Calculated properties

- Cd4SiSe6 (space group Cc, no. 9): r²SCAN + SOC r2SCAN gap with SOC 1.31 eV [observed: band gap 1.95 eV (monoclinic)]
- Na6ZnBr6Cl2 (space group Fm-3m, no. 225): r²SCAN + SOC r2SCAN gap with SOC 4.00 eV
- BaGaSbO5 (space group C2/c): r²SCAN + SOC r2SCAN gap with SOC 2.68 eV
- Li6GeBr8 (space group Fm-3m, no. 225): r²SCAN + SOC r2SCAN gap with SOC 3.40 eV
- Sr2SnSe3 (space group Immm, no. 71): r²SCAN + SOC r2SCAN gap with SOC 1.50 eV
- Cs4Rb3AgCl8 (space group C2/m): r²SCAN + SOC r2SCAN gap with SOC 3.68 eV
- ScPaTe4 (space group P2/m, no. 10): r²SCAN + SOC r2SCAN gap with SOC 0.71 eV
- NaInGeSe4 (space group I-4, no. 82): r²SCAN + SOC r2SCAN gap with SOC 2.16 eV
- Li2CuBr2Cl (space group Cmc2_1, no. 36): r²SCAN + SOC r2SCAN gap with SOC 2.65 eV
- C14H18Cl2N2PdS2 (space group P2_1/c, no. 14): r²SCAN + SOC r2SCAN gap with SOC 1.84 eV
- MgAlF5 (space group P2_12_12_1, no. 19): r²SCAN + SOC r2SCAN gap with SOC 8.33 eV
- RbS3 (space group P-1, no. 2): r²SCAN + SOC r2SCAN gap with SOC 1.10 eV
- LaPaN2Te (space group I4mm): r²SCAN + SOC r2SCAN gap with SOC 1.15 eV
- AgPbOBr (space group P4/nmm, no. 129): r²SCAN + SOC r2SCAN gap with SOC 0.77 eV
- RaBe2As2 (space group I4/mmm, no. 139): r²SCAN + SOC r2SCAN gap with SOC 0.47 eV
- C10H20CdN10O10 (space group P-1, no. 2): r²SCAN + SOC r2SCAN gap with SOC 3.58 eV